Simulation summary

[r2SCAN] Cr3SnO8 [P2]: average volume per atom = 10.0 Å³/atom